DFT results

crystal & symmetry & method & result \\
\hline
Ni2RuRh3 & Fddd & r²SCAN & average volume per atom 13 Å^3/atom \\
C6H7NS & Pc & r2SCAN+rVV10 & dE_g/dP -213 meV/GPa; computed bandgap volume deformation potential α_V 2.03 eV; computed change in the smallest direct energy gap per unit volumetric strain 1.63 eV; bulk modulus under hydrostatic loading 9.5 GPa \\
LiBiHfS4 & Imma & r²SCAN & modulus of elasticity in shear 24.5 GPa; elastic modulus (E) 62.7 GPa; negative ratio of transverse to axial strain 0.28; density 5.22 g/cm^3; bulk modulus under hydrostatic loading 47.3 GPa; elastic anisotropy (universal index) 0.61 \\
β-Li3PO4 & Pmn21 & r2SCAN with spin–orbit coupling & SOC-induced valence-band spin splitting 0.00 meV; spin splitting Δ_CB 0.00 meV \\
FrH4I3 & C2/m & r2SCAN+rVV10 & ⟨V_Bader⟩(Fr) 44.9 Å³; ⟨V_Bader⟩(H) 10.6 Å³; ⟨V_Bader⟩(I) 52.2 Å³ \\
SrCo2V2O8 & I4_1cd & r2SCAN+U & formation energy from the elements -2.3 eV per atom \\
ScCoGe & Pnma & r²SCAN & largest sphere-integrated spin magnetic moment 0.98 μB; ΔE (lowest non-altermagnetic order minus lowest altermagnetic order) -18 meV per magnetic atom \\
ScTaFeCo & F-43m & r²SCAN & average volume per atom 15 Å^3/atom \\
LaAu & Cmcm & r²SCAN & mean Bader charge on lanthanum atoms 1.50 e; mean Bader charge on gold atoms -1.50 e \\
Mn2Al & Cmcm & r²SCAN & mean Bader charge on manganese atoms -0.18 e; mean Bader charge on aluminum atoms 0.37 e \\
Rb2Al2P2O & C2/m & r²SCAN & average volume per atom 23 Å^3/atom \\
TiVMn2 & P4/mmm & r²SCAN & mean Bader charge on titanium atoms 1.09 e; mean Bader charge on vanadium atoms 0.62 e; mean Bader charge on manganese atoms -0.85 e \\